We ran DFT (PBEsol) on the (101) surface of Mg2Sc2Zr (I4/mmm) (9.5 Å film) and found that its γ_surf is 1.4 J/m2.

We ran DFT (PBEsol) on the (10-10) surface plane of Hf2V3Fe (P6_3/mmc, No. 194) (slab thickness = 13.3 Å) and found that its γ_surf is 2.6 J/m2.

When the (11-20) surface plane of Co3NiCu2 (P-6m2, No. 187) (slab thickness = 3.7 Å) is calculated with HSE06 hybrid DFT (remark: doubtful: it includes the strain energy of another functional's geometry), the γ_surf is 1.5 J/m2.

When the (001) surface plane of ZrTiSi (I4/mmm, No. 139) (slab thickness = 14.7 Å) is calculated with DFT (PBEsol), the γ_surf is 2.0 J/m2.

We ran r2SCAN meta-GGA on the (100) surface plane of Ni4Zn3Ge (I4/mmm, No. 139) (slab thickness = 5.7 Å) and found that its γ_surf is 1.6 J/m2.

We ran PET-OMat-S (machine-learned potential) on the (100) surface plane of NbGeAs (P4/nmm, No. 129) (slab thickness = 10.7 Å) and found that its γ_surf is 1.4 J/m2.

We ran PET-MAD-S 1.6 (machine-learned potential) on the (100) surface of Pd4CuIn (C2/m) (12.5 Å film) and found that its γ_surf is 1.7 J/m2.

When the (11-20) surface plane of InGa2AlP4 (P3m1, No. 156) (slab thickness = 7.8 Å) is calculated with BLYP+D3(BJ) (remark: doubtful: it includes the strain energy of another functional's geometry), the γ_surf is 1.0 J/m2.

When the (100) surface of BaAu2GaSi (P4/nmm) (4.5 Å film) is calculated with r2SCAN+SOC (remark: doubtful: it includes the strain energy of another functional's geometry), the γ_surf is 0.7 J/m2.

When the (11-20) surface of MgBeZnTe3 (P3m1) (6.4 Å film) is calculated with r2SCAN meta-GGA, the γ_surf is 0.3 J/m2.

When the (010) surface plane of Ni3Sb2As2 (P2_1/c, No. 14) (slab thickness = 6.4 Å) is calculated with PET-OMat-S (machine-learned potential), the γ_surf is 0.8 J/m2.

When the (100) surface plane of PdAu (Pmma, No. 51) (slab thickness = 7.0 Å) is calculated with optB88-vdW (remark: doubtful: it includes the strain energy of another functional's geometry), the γ_surf is 1.3 J/m2.

We ran AM05 on the (11-20) surface plane of CoNiCu3 (R3m, No. 160) (slab thickness = 7.4 Å) (remark: doubtful: it includes the strain energy of another functional's geometry) and found that its γ_surf is 2.6 J/m2.

We ran r2SCAN+rVV10 on the (110) surface plane of Ni3Cu7 (C2/m, No. 12) (slab thickness = 10.2 Å) and found that its γ_surf is 2.4 J/m2.

We ran PET-MAD-S 1.6 (machine-learned potential) on the (11-20) surface plane of Hg4ZnSe2Te3 (R3m, No. 160) (slab thickness = 4.4 Å) and found that its γ_surf is 0.1 J/m2.

We ran r2SCAN meta-GGA on the (10-11) surface plane of Fe3Ga2 (R-3m, No. 166) (slab thickness = 4.2 Å) and found that its γ_surf is 1.5 J/m2.

We ran DFT-LDA on the (0001) surface plane of Sc3S2 (R-3c, No. 167) (slab thickness = 8.8 Å) (remark: doubtful: it includes the strain energy of another functional's geometry) and found that its γ_surf is 1.5 J/m2.

When the (001) surface plane of TaW2Mo8 (C2/m, No. 12) (slab thickness = 11.9 Å) is calculated with r2SCAN+SOC (remark: doubtful: it includes the strain energy of another functional's geometry), the γ_surf is 3.5 J/m2.

When the (100) surface plane of CeFe2P2 (I4/mmm, No. 139) (slab thickness = 7.6 Å) is calculated with r2SCAN meta-GGA, the γ_surf is 1.9 J/m2.

When the (001) surface of SrHN (Cmcm) (8.1 Å film) is calculated with DFT (PBEsol), the γ_surf is 0.4 J/m2.

When the (100) surface plane of NaCdPS4 (I-4, No. 82) (slab thickness = 12.8 Å) is calculated with DFT (PBEsol), the γ_surf is 0.2 J/m2.

When the (010) surface plane of HfTiNiSi3 (Amm2, No. 38) (slab thickness = 3.7 Å) is calculated with DFT (PBEsol), the γ_surf is 1.8 J/m2.

We ran DFT-LDA on the (11-20) surface plane of TaSi2C3 (P3m1, No. 156) (slab thickness = 8.5 Å) (remark: doubtful: it includes the strain energy of another functional's geometry) and found that its γ_surf is 1.4 J/m2.

When the (010) surface plane of RbLiCdS2 (C2/m, No. 12) (slab thickness = 8.4 Å) is calculated with r2SCAN meta-GGA, the γ_surf is 0.4 J/m2.